trigonal ordered ZnS₀.₇₅Se₀.₂₅ in P3m1, [0001] axis strained uniaxially by +1% by HSE06@PBE => calculated energy gap 2.85 eV